{"formula": "rhombohedral TcIn22Sc8MgS48", "sg": "R3, #146", "case": "element: S", "xc": "r2SCAN, initial state alone", "mean initial-state EB(S 2p3/2) [eV]": 159.82, "range of initial-state S 2p3/2 binding energies across sites [eV]": 0.42}